{"compound": "bare TiO2(110) in the rutile structure", "system": "ordered monolayer of the phosphonic acid C6H6F9O3P (R-PO(OH)2 → RPO3H* + H*, R = 1H,1H,2H,2H-perfluorohexyl, H* on a surface anion), coverage 2.61 molecules nm⁻², 1 per surface cell", "method": "rev-vdW-DF2", "remark": "this kind of calculation missed its lab check; sensitive to the slab's thickness; such tilts were far too large", "tilt of the tails from the surface normal [degrees]": 57}